First-principles data

- Ge (Fd-3m) doped with 1.56 at.% substitutional Mg (6.8×10²⁰ cm⁻³), periodic array of neutral dopants, at the undoped r2SCAN lattice, no spin-orbit coupling, conduction band edge taken at L: TASK on r2SCAN geometries (remark: not checked against measurements) energy shift on doping of the lowest component of the split conduction band minimum 0.053 eV, spectral weight of the lowest level of the split conduction band edge 72 %, doping-induced energy shift of the second level from the bottom of the split CB edge manifold 0.360 eV, spectral weight of the second-lowest sublevel of the split CBM 12 %